Computed values

We ran DFT-HSE06 on La₂ReO₅ [I4/m] and found that its calculated E_gap is 2.1 eV.